Relaxed structures from a DFT study of interstitial Li at the In core of the 90° Shockley partial in InP (F-43m)

They can include metastable forms and reference structures, such as a clean host or a free molecule. Learned potentials proposed many of the starting structures, and made any amorphous part.

The defect in the dipole's cell (In288LiP288, charge +1), relaxed in r2SCAN:
577
Lattice="20.4103 -20.5032 0.021 22.9027 20.5032 -0.0398 0 0 16.707" pbc="T T T"
P 11.417 -10.666 0.023
P 21.14 -7.264 0.004
P 28.303 -7.264 0.002
In 8.945 -6.382 0.02
In 16.346 -6.414 0.003
In 23.55 -6.4 0.001
In 30.703 -6.432 0.023
P 16.506 -3.858 0.017
P 30.782 -3.866 0.01
P 37.691 -3.931 -0.001
P 8.822 -3.823 0.015
P 23.699 -3.838 -0.002
In 3.958 -2.979 0.006
In 18.952 -2.991 0.003
P 19.361 -0.453 -0.005
In 1.102 0.428 0.002
In 8.202 0.411 0.007
P 36.876 2.936 -0.007
P 22.073 2.991 -0.01
In 17.386 3.91 0.002
In 24.492 3.867 -0.013
P 17.442 6.448 0.005
P 24.6 6.421 -0.006
P 31.883 6.362 0.039
In 19.835 7.285 -0.003
In 27.02 7.266 0
In 34.306 7.251 -0.007
P 12.648 9.792 -0.014
P 19.841 9.834 0.004
P 27.052 9.827 -0.006
In 15.042 10.628 0.033
In 22.237 10.694 -0.009
In 29.47 10.681 0.008
P 29.436 13.244 -0.015
P 22.182 13.251 -0.015
In 17.391 14.025 -0.003
In 24.586 14.104 -0.021
In 19.636 17.493 -0.032
P 3.529 -0.442 0.067
In 31.867 3.782 0.113
P 15.005 13.175 0.088
In 33.184 -3.088 0.289
In 14.599 0.619 0.256
P 33.932 -0.617 0.902
In 12.054 0.59 1.455
P 36.004 -0.63 1.742
P 12.752 -3.73 1.944
In 12.67 -6.311 2.041
P 30.052 -0.498 2.006
In 25.391 0.448 1.99
In 40.844 0.448 2.038
P 11.426 3.032 2.001
In 6.754 3.895 2.027
In 9.061 7.285 2.031
In 23.221 17.51 2.048
P 22.837 20.056 2.044
P 17.621 -17.506 2.088
In 20.032 -16.649 2.093
P 19.911 -14.095 2.092
P 27.082 -14.063 2.063
In 15.028 -13.267 2.097
In 22.316 -13.241 2.09
P 15.035 -10.685 2.094
P 22.285 -10.685 2.088
P 29.447 -10.678 2.077
In 31.858 -9.9 2.088
In 10.213 -9.768 2.118
In 17.465 -9.831 2.097
In 24.684 -9.821 2.088
P 31.844 -7.362 2.093
P 17.523 -7.264 2.107
P 24.721 -7.266 2.087
P 10.229 -7.18 2.106
In 19.949 -6.408 2.094
In 27.121 -6.422 2.086
P 27.229 -3.864 2.077
P 5.217 -3.816 2.106
P 20.108 -3.847 2.104
In 36.513 -3.143 2.102
In 22.532 -2.967 2.083
In 29.624 -3.04 2.094
In 15.279 -2.932 2.067
P 15.929 -0.45 2.146
P 22.947 -0.426 2.058
In 4.794 0.433 2.121
In 18.299 0.434 2.118
P 4.392 2.977 2.066
P 18.511 2.987 2.087
P 25.71 2.994 2.063
In 35.543 3.721 2.079
In 28.165 3.825 2.073
In 13.784 3.948 2.053
In 20.906 3.859 2.085
P 35.506 6.319 2.068
P 21.007 6.414 2.087
P 28.243 6.393 2.082
P 13.84 6.478 2.082
In 30.676 7.238 2.132
In 16.246 7.266 2.096
In 23.407 7.283 2.085
P 16.244 9.809 2.116
P 23.437 9.841 2.083
P 30.705 9.82 2.096
In 18.635 10.663 2.094
In 25.847 10.699 2.082
P 18.584 13.214 2.095
P 25.811 13.26 2.072
In 20.969 14.085 2.076
In 28.225 14.126 2.078
P 20.835 16.641 2.057
In 34.224 -6.541 2.223
In 7.634 -2.914 2.151
P 7.261 -0.371 2.23
P 33.033 2.885 2.251
P 34.165 -4.002 2.41
In 32.354 0.416 2.652
P 12.32 -0.424 3.846
In 28.832 0.429 4.037
In 37.081 0.427 3.991
In 11.635 -2.887 4.1
P 26.447 -0.438 4.129
P 39.56 -0.439 4.054
In 1.136 0.434 4.145
P 14.924 2.973 4.12
P 36.846 2.97 4.149
P 7.877 3.102 4.136
In 39.285 3.839 4.129
In 10.267 3.934 4.109
P 10.258 6.475 4.115
P 24.434 16.648 4.141
In 19.636 17.525 4.133
P 21.227 -17.52 4.178
In 23.626 -16.66 4.179
P 16.273 -14.104 4.179
P 23.505 -14.107 4.176
In 25.899 -13.252 4.168
In 18.695 -13.25 4.178
P 11.42 -10.681 4.196
P 18.677 -10.69 4.179
P 25.853 -10.7 4.172
In 28.249 -9.872 4.17
In 13.834 -9.773 4.175
In 21.091 -9.833 4.176
P 21.142 -7.274 4.177
P 28.249 -7.331 4.175
P 13.862 -7.186 4.159
In 30.661 -6.594 4.187
In 16.313 -6.37 4.186
In 23.547 -6.403 4.172
In 9.026 -6.241 4.197
P 30.642 -4.07 4.167
P 37.702 -3.905 4.204
P 16.433 -3.804 4.193
P 23.69 -3.847 4.169
P 9.062 -3.633 4.2
In 3.933 -2.989 4.184
In 18.904 -2.966 4.181
In 26.095 -2.985 4.163
P 3.545 -0.446 4.163
P 19.371 -0.436 4.242
In 14.711 0.405 4.206
In 21.802 0.439 4.18
P 29.358 2.948 4.183
P 22.09 2.989 4.167
In 17.314 3.835 4.166
In 24.508 3.859 4.156
P 17.409 6.391 4.181
P 24.617 6.421 4.165
P 31.879 6.352 4.244
In 34.309 7.234 4.164
In 12.652 7.29 4.17
In 19.804 7.252 4.174
In 27.036 7.281 4.167
P 12.64 9.827 4.175
P 19.828 9.806 4.178
P 27.079 9.85 4.165
In 15.049 10.614 4.212
In 22.223 10.678 4.171
In 29.501 10.731 4.176
P 22.173 13.235 4.164
P 29.507 13.313 4.159
In 17.393 14.043 4.189
In 24.574 14.093 4.158
In 31.85 3.772 4.333
P 15.025 13.153 4.265
In 8.358 0.587 4.377
In 32.927 -3.126 4.489
P 32.253 -0.636 5.129
In 10.843 0.588 5.65
P 30.174 -0.632 5.949
P 36.121 -0.503 6.136
In 40.815 0.433 6.143
In 29.586 -3.126 6.239
In 25.365 0.462 6.247
P 11.433 3.034 6.174
In 6.752 3.89 6.249
In 13.821 3.861 6.222
In 28.131 3.857 6.245
P 13.835 6.414 6.239
In 9.066 7.273 6.217
P 25.801 13.242 6.243
In 20.97 14.093 6.248
In 28.214 14.103 6.241
P 20.831 16.652 6.225
In 23.218 17.522 6.226
P 22.847 20.072 6.185
P 17.596 -17.518 6.26
In 20.014 -16.663 6.263
P 19.9 -14.106 6.268
P 27.081 -14.066 6.27
In 22.308 -13.252 6.264
In 15.07 -13.224 6.269
P 15.052 -10.656 6.259
P 22.277 -10.693 6.266
P 29.45 -10.684 6.259
In 31.852 -9.878 6.288
In 10.216 -9.77 6.282
In 17.48 -9.818 6.264
In 24.675 -9.829 6.256
P 17.532 -7.257 6.258
P 24.708 -7.276 6.262
P 31.844 -7.338 6.3
P 10.23 -7.181 6.279
In 19.956 -6.406 6.262
In 27.109 -6.449 6.264
In 12.668 -6.303 6.268
P 20.108 -3.85 6.257
P 27.193 -3.896 6.262
P 5.198 -3.847 6.262
P 12.741 -3.716 6.276
In 36.505 -3.05 6.276
In 22.533 -2.976 6.258
In 7.606 -2.923 6.263
In 15.248 -2.916 6.303
P 6.988 -0.435 6.304
P 22.96 -0.439 6.264
In 4.619 0.427 6.291
In 18.125 0.435 6.31
P 4.38 2.983 6.254
P 18.485 2.978 6.257
P 25.692 3.006 6.255
In 20.893 3.843 6.25
In 35.636 3.844 6.279
P 21.001 6.402 6.259
P 28.233 6.416 6.263
P 35.555 6.404 6.254
In 16.23 7.248 6.271
In 23.404 7.268 6.252
In 30.664 7.266 6.307
P 16.241 9.795 6.298
P 23.433 9.827 6.256
P 30.701 9.84 6.271
In 18.634 10.648 6.266
In 25.844 10.682 6.253
P 18.592 13.199 6.267
In 34.235 -6.531 6.368
P 15.661 -0.38 6.422
P 33.217 2.94 6.432
P 34.189 -3.987 6.486
In 33.843 0.464 6.824
P 10.577 -0.43 8.039
In 29.133 0.436 8.192
In 37.359 0.403 8.168
In 25.888 -13.197 8.338
P 25.871 -10.65 8.346
In 28.275 -9.818 8.342
P 13.894 -7.228 8.332
P 16.488 -3.846 8.345
P 23.699 -3.839 8.348
In 26.106 -2.959 8.343
In 11.262 -2.901 8.257
P 19.369 -0.453 8.344
P 39.745 -0.454 8.277
P 26.646 -0.432 8.262
In 1.097 0.427 8.349
In 21.774 0.443 8.329
P 36.875 2.936 8.346
P 7.93 2.987 8.317
P 22.075 2.991 8.343
P 29.392 2.977 8.312
P 15.002 3.109 8.337
In 10.291 3.893 8.273
In 17.379 3.905 8.348
In 24.492 3.868 8.341
In 39.289 3.853 8.323
P 10.255 6.438 8.3
P 24.6 6.422 8.348
In 12.654 7.251 8.325
In 19.834 7.284 8.349
In 34.306 7.251 8.347
P 12.647 9.791 8.339
P 27.053 9.827 8.348
In 22.236 10.694 8.344
P 29.439 13.247 8.338
P 22.181 13.25 8.338
In 17.39 14.025 8.35
In 24.585 14.103 8.332
P 24.45 16.659 8.314
In 19.636 17.493 8.321
P 21.211 -17.522 8.353
In 23.606 -16.656 8.353
P 16.278 -14.091 8.362
P 23.507 -14.098 8.353
In 18.699 -13.241 8.359
P 11.417 -10.668 8.376
P 18.676 -10.68 8.356
In 13.842 -9.801 8.354
In 21.091 -9.826 8.354
P 21.14 -7.265 8.355
P 28.303 -7.265 8.353
In 8.948 -6.37 8.367
In 16.336 -6.401 8.35
In 23.549 -6.4 8.353
In 30.703 -6.432 8.376
P 30.783 -3.866 8.363
P 37.691 -3.931 8.353
P 8.849 -3.814 8.365
In 3.957 -2.981 8.356
In 18.935 -2.987 8.351
P 3.52 -0.445 8.406
In 8.183 0.416 8.371
P 17.442 6.445 8.358
P 31.883 6.361 8.393
In 27.021 7.267 8.353
P 19.841 9.833 8.357
In 15.041 10.627 8.385
In 29.471 10.683 8.361
P 15.005 13.175 8.442
In 31.867 3.781 8.467
In 33.185 -3.088 8.642
In 14.568 0.598 8.555
P 33.933 -0.616 9.256
In 12.075 0.608 9.812
P 36.005 -0.629 10.096
P 12.752 -3.715 10.281
In 25.392 0.448 10.345
P 17.62 -17.507 10.441
In 20.031 -16.648 10.445
P 19.911 -14.095 10.444
P 27.076 -14.051 10.413
In 22.317 -13.241 10.441
P 15.035 -10.684 10.449
P 22.285 -10.685 10.44
P 29.446 -10.674 10.427
In 31.858 -9.899 10.441
In 17.466 -9.832 10.446
In 24.684 -9.821 10.44
P 31.844 -7.361 10.446
P 17.523 -7.265 10.448
P 24.722 -7.266 10.439
In 19.95 -6.409 10.445
In 27.121 -6.422 10.437
In 12.669 -6.3 10.384
P 27.229 -3.864 10.429
P 20.109 -3.847 10.445
In 22.533 -2.968 10.432
In 29.625 -3.04 10.447
In 15.281 -2.939 10.407
P 30.053 -0.498 10.36
P 22.948 -0.427 10.413
In 40.843 0.448 10.391
P 4.38 2.98 10.417
P 11.419 3.039 10.373
P 18.51 2.986 10.435
P 25.71 2.994 10.416
In 35.543 3.721 10.433
In 28.165 3.826 10.426
In 6.736 3.91 10.366
In 13.78 3.95 10.395
In 20.905 3.858 10.436
P 35.507 6.319 10.423
P 21.006 6.413 10.439
P 28.244 6.393 10.435
P 13.839 6.479 10.435
In 9.058 7.29 10.373
In 16.246 7.267 10.445
In 23.407 7.282 10.438
P 23.436 9.84 10.436
P 30.706 9.822 10.449
In 18.635 10.663 10.447
In 25.847 10.697 10.435
P 18.584 13.214 10.448
P 25.809 13.259 10.425
In 20.969 14.085 10.429
In 28.224 14.124 10.429
P 20.834 16.641 10.411
In 23.22 17.51 10.401
P 22.837 20.057 10.397
In 15.028 -13.266 10.452
In 10.214 -9.765 10.468
P 10.23 -7.176 10.455
P 5.215 -3.819 10.458
In 36.514 -3.142 10.456
In 7.635 -2.922 10.483
P 15.925 -0.456 10.466
In 4.755 0.434 10.47
In 18.297 0.432 10.459
In 30.677 7.24 10.485
P 16.244 9.81 10.469
In 34.225 -6.54 10.576
P 7.208 -0.385 10.571
P 33.034 2.885 10.604
P 34.165 -4.002 10.764
In 32.354 0.416 11.006
P 12.323 -0.417 12.264
In 37.082 0.427 12.345
In 11.617 -2.905 12.425
P 39.561 -0.438 12.409
In 28.833 0.429 12.391
P 21.223 -17.519 12.532
In 23.62 -16.657 12.533
P 16.275 -14.104 12.533
P 23.503 -14.105 12.53
In 18.696 -13.25 12.531
In 25.896 -13.248 12.522
P 11.421 -10.677 12.548
P 18.678 -10.689 12.53
P 25.852 -10.697 12.526
In 28.249 -9.87 12.521
In 13.833 -9.767 12.529
In 21.092 -9.834 12.529
P 21.143 -7.275 12.528
P 28.248 -7.329 12.528
P 13.862 -7.174 12.508
In 30.661 -6.593 12.541
In 16.323 -6.387 12.534
In 23.548 -6.404 12.525
In 9.026 -6.245 12.544
P 30.642 -4.07 12.52
P 16.459 -3.821 12.521
P 23.691 -3.847 12.52
P 9.055 -3.634 12.548
In 3.931 -2.99 12.535
In 18.925 -2.97 12.529
In 26.096 -2.986 12.515
P 3.533 -0.447 12.525
P 26.448 -0.439 12.484
In 1.127 0.434 12.503
In 14.755 0.431 12.515
In 21.8 0.44 12.533
P 29.358 2.949 12.537
P 14.927 2.988 12.471
P 22.089 2.99 12.519
P 36.847 2.97 12.503
P 7.857 3.137 12.484
In 17.321 3.843 12.512
In 39.286 3.839 12.483
In 24.508 3.859 12.509
In 10.251 3.971 12.455
P 17.409 6.396 12.534
P 24.617 6.421 12.519
P 10.25 6.502 12.467
In 34.31 7.237 12.517
In 12.654 7.293 12.523
In 19.806 7.253 12.526
In 27.036 7.282 12.52
P 12.641 9.83 12.529
P 19.828 9.807 12.531
P 27.08 9.851 12.518
In 22.223 10.678 12.524
In 29.501 10.731 12.528
P 22.173 13.235 12.517
P 29.507 13.314 12.512
In 17.393 14.043 12.542
In 24.574 14.093 12.511
P 24.433 16.648 12.494
In 19.636 17.526 12.487
P 37.702 -3.904 12.558
P 19.363 -0.435 12.591
P 31.88 6.353 12.597
In 15.05 10.616 12.565
P 15.026 13.154 12.619
In 8.243 0.615 12.693
In 31.851 3.773 12.687
In 32.927 -3.125 12.843
P 32.254 -0.636 13.482
In 10.712 0.682 13.913
P 30.175 -0.632 14.303
P 36.121 -0.502 14.49
In 40.815 0.433 14.499
P 11.418 3.065 14.522
P 22.846 20.072 14.546
P 17.597 -17.518 14.615
In 20.015 -16.662 14.619
P 19.9 -14.105 14.623
P 27.077 -14.059 14.627
In 22.308 -13.251 14.621
In 15.071 -13.223 14.622
P 15.053 -10.654 14.61
P 22.277 -10.693 14.621
P 29.447 -10.675 14.614
In 31.852 -9.876 14.642
In 10.22 -9.765 14.635
In 17.482 -9.822 14.618
In 24.675 -9.83 14.613
P 17.536 -7.26 14.612
P 24.708 -7.276 14.617
P 10.235 -7.17 14.633
In 27.11 -6.45 14.619
In 19.961 -6.409 14.616
In 12.678 -6.308 14.626
P 20.114 -3.852 14.611
P 27.192 -3.896 14.616
P 5.195 -3.848 14.614
P 12.754 -3.683 14.634
In 29.585 -3.126 14.593
In 36.505 -3.05 14.63
In 15.334 -2.977 14.649
In 22.539 -2.977 14.612
In 7.6 -2.925 14.609
P 22.958 -0.438 14.617
In 25.365 0.462 14.601
P 4.374 2.985 14.608
P 18.48 2.983 14.61
P 25.692 3.006 14.608
In 20.895 3.842 14.603
In 35.637 3.844 14.632
In 6.742 3.898 14.612
In 13.819 3.858 14.576
In 28.132 3.858 14.598
P 13.834 6.412 14.593
P 20.999 6.401 14.612
P 28.235 6.418 14.616
P 35.556 6.405 14.608
In 16.229 7.248 14.625
In 9.06 7.284 14.575
In 23.404 7.268 14.605
P 23.433 9.827 14.609
P 30.704 9.844 14.624
In 18.634 10.648 14.62
In 25.844 10.681 14.606
P 18.592 13.199 14.62
P 25.8 13.241 14.597
In 20.97 14.093 14.602
In 28.213 14.101 14.594
P 20.831 16.652 14.579
In 23.218 17.522 14.58
P 31.844 -7.337 14.653
In 34.236 -6.53 14.722
P 6.978 -0.436 14.663
In 4.605 0.429 14.652
In 18.137 0.442 14.664
In 30.666 7.269 14.661
P 16.24 9.795 14.651
P 34.189 -3.987 14.84
Li 12.954 -0.948 14.823
P 15.638 -0.399 14.775
P 33.218 2.94 14.786
In 33.843 0.464 15.177
P 10.621 -0.451 16.323
In 29.132 0.436 16.545
In 37.358 0.404 16.522
P 39.744 -0.454 16.633
P 26.645 -0.432 16.615
In 10.285 3.911 16.629
P 21.214 -17.522 16.709
In 23.609 -16.656 16.714
P 16.278 -14.091 16.715
P 23.508 -14.098 16.709
In 18.7 -13.241 16.714
In 25.89 -13.198 16.701
P 18.676 -10.679 16.713
P 25.871 -10.651 16.703
In 13.843 -9.803 16.706
In 21.091 -9.826 16.709
In 28.275 -9.818 16.701
P 13.898 -7.226 16.689
In 11.229 -2.955 16.665
In 26.106 -2.96 16.697
In 21.772 0.444 16.682
P 7.934 2.982 16.667
P 29.392 2.978 16.665
P 15.006 3.117 16.691
In 39.289 3.853 16.677
P 10.252 6.452 16.655
In 12.656 7.253 16.68
P 24.452 16.66 16.667
